Calculated properties

Formula; Symmetry; System; Functional; Cell volume per atom [A^3/atom]
Sc₆Zn₆SnPb₂; C2/m; at 9 GPa; r²SCAN; 17.9